First-principles data

At the GGA-PBEsol level, the Σ5 (210)[001] symmetric tilt grain boundary in bcc Fe (remark: not checked against measurements; the boundary has opposed moments; the cleaved cell has opposed moments) shows a W_sep of 4.37 J m-2.
At the HSE06 on r²SCAN+rVV10 geometries level, layered hexagonal (held flat) ZnO with Cd on 33.3% of the cation sites (stress-free, one quasi-random Zn32Cd16O48 cell) (remark: this method missed its lab check) shows a calculated energy gap (counting any defect levels) of 1.92 eV.
At the optB88-vdW//rev-vdW-DF2 level, the splitting of adsorbed CH3CCH2 into adsorbed CH2CCH2 and one hydrogen adatom on the nitrogen-terminated (10-11) plane of epsilon-phase TaN (remark: the same calculation in rev-vdW-DF2 missed its lab check) shows an intrinsic activation energy of the surface step, from the adsorbed reactant of 0.37 eV.
According to r²SCAN+rVV10//rev-vdW-DF2, CH2CHCHCH* on Si-terminated t-MoSi2(112) (remark: the same calculation in rev-vdW-DF2 missed its lab check) has a formation energy with CH4(g) and H2(g) as reference states of 3.68 eV.
At the rev-vdW-DF2 level, C on Sb's site in free-standing monolayer antimonene (buckled honeycomb) (remark: such values missed their lab check) shows a trap level E_t − E_v (+/0) of -0.31 eV, a trap depth E_c − E_t (+/0) of 1.53 eV, a defect level ε(+1/0) with respect to the vacuum level of -5.27 eV, a trap level E_t − E_v (0/−) of 1.03 eV, a trap depth E_c − E_t (0/−) of 0.19 eV and a defect level ε(0/-1) with respect to the vacuum level of -3.93 eV.
According to transition-state theory on optB88-vdW//r²SCAN+rVV10, the reaction [C2H2O2]H* + RuO4 → [C2H2O2]ORuO2(OH)* at a full inhibitor layer of acetic acid (bound by AcOH → C2H3O2* + ½ H2; 6.7 per nm²) on bare Cu(111) (1.48 nm² cell, gas at 10 Pa) (remark: not checked against measurements; from a constrained structure, not a true saddle; with estimated vibrations) has a log10 of the rate constant of the reverse reaction in s⁻¹ at 250 °C of 9.0.
At the DD-PBE0 level, interstitial H in non-crystalline Ga-Zn oxide of metal ratio Ga:Zn = 1:5 (mean value over the sites) (remark: a learned potential made the glass; not checked against measurements) shows an E_CBM − ε(+1/-1) (hydride only for q = -1) of -0.07 eV.
At the harmonic transition-state theory on r²SCAN+rVV10//rev-vdW-DF2 level, the reaction between surface-bound SiI and H that leaves HI and Si adsorbed on an IrSi(011) surface terminated by silicon (Miller indices for b < a < c) (remark: the same calculation in rev-vdW-DF2 missed its lab check on barriers; no saddle, and the path may rise further) shows a common logarithm of the rate constant of the back reaction in s⁻¹ per site, at 300 °C and unit coverages of 13.1.
At the TASK on r²SCAN geometries level, B-doped ZnO (P63mc, 6.25% of Zn sites substituted, 2.6×10²¹ cm⁻³) (periodically repeated neutral dopants, lattice constants fixed at the undoped r2SCAN values, no SOC) (remark: the same calculation in HSE06 missed its lab check; the mass is rough, as the band is strongly mixed) shows a m*_e,opt of 0.680 m_0 and a bare plasma energy of 2.32 eV.
According to rev-vdW-DF2 on r²SCAN+rVV10 geometries, one He atom in amorphous-phase Al2SiO5 (most stable location in one simulation box, center-to-nearest-atom distance in undisturbed glass: 2.5 Å, shortest contact: He···O 2.65 Å) (remark: not checked against measurements; a learned potential made the glass; bonds of the glass change; counted from a lower form of the glass) has a solution energy E_sol (gas-phase reference, negative = bound) of 0.06 eV.
At the PBEsol + Landauer transport level, the fcc Rh(111) / 7 atomic planes of Ta-terminated WC-type TaN(0001) / fcc Rh(111) junction (bottom-to-top order, 16:13:16 commensurate interface supercell (surface cells per layer), max. strain 1%, layer-to-layer twist of close-packed rows 14°, then 14°, top electrode twinned with respect to the bottom one) (remark: the same calculation in r2SCAN missed its lab check on sharp joins of pure metals; an idealized interface; tunneling, so only an order of magnitude) shows a specific resistance (resistance × area) of 45.1 fΩ m², a mean electron reflectance of 99.0 % and a Landauer conductance per unit cross-sectional area of 0.02194 ×10¹⁵ S/m².
According to RPBE//r²SCAN+rVV10, the reaction O-H* + O-AlCl2* → (O)2AlCl* + HCl (later ligand exchange; following O-H* + AlCl3 → O-AlCl2* + HCl; the grafted Al is bonded to one O and one OH of the surface) on α-cristobalite SiO2(101) with 4.9 single silanols per nm² (1.63 nm² cell) (remark: r2SCAN+rVV10 missed its lab check on barriers; a lower path may exist) has an E_act of 1.09 eV, a reverse barrier height with respect to the products in their adsorbed state of 0.04 eV and an overall activation energy, largest rise from any state to a later one, with desorption included of 1.09 eV.
According to optB88-vdW//rev-vdW-DF2, SiFN(CH3)2 adsorbed on Co/Si-terminated CoSi(100) (remark: the same calculation in rev-vdW-DF2 missed its lab check) has a formation energy w.r.t. CH4(g), NH3(g), SiH4(g), HF(g) and H2(g) of -1.08 eV.
According to r²SCAN-D4/SMD//B3LYP-D4, the reaction in which Cl2 in water oxidizes the germanium–silicon bond of the SiGe model cluster GeH2(SiH3)-SiH3 (extra explicit H2O: 3, etchant: 1 mol/L, mechanism: one-step oxidation) (remark: this method missed its lab check; ωB97M-V's barriers for Ge and SiGe are far above those from measured etch rates) has a free energy of activation ΔG_act (25 °C, max. rise from reactants or any prior minimum) of 68.9 kJ/mol and a log10 of the reaction rate per bond in 1/s from the Eyring equation at 25 °C with 1 M etchant of 0.7.
At the RPBE level, O2 on the bare nickel (111) surface (coverage 1.20 per nm², reacted: split into 2 × O (on Ni), 1 O-O bond opened) (remark: the same calculation in r2SCAN+rVV10 missed its lab check; other products may be lower) shows an adsorption energy with surface reaction, referenced to the gas-phase molecule (exothermic negative) of -3.99 eV.
At the LAK on r²SCAN geometries level, an In atom (bonded to 5 O; 3.84 Å from the defect) at an O vacancy (charge +2; the missing O was bonded to 1 In, 1 Ga and 2 Zn; nearest metals In at 2.3 Å, Zn at 2.4 Å, Zn at 2.5 Å, Ga at 3.1 Å and Zn at 3.2 Å) in a-In–Ga–Zn–O with cation ratio In:Ga:Zn = 4:1:1 (remark: such values missed their lab check, which had only other elements; a learned potential made the glass; includes a lasting rearrangement of the glass) shows a ¹¹⁵In nuclear quadrupole coupling constant (C_Q) of 87 MHz.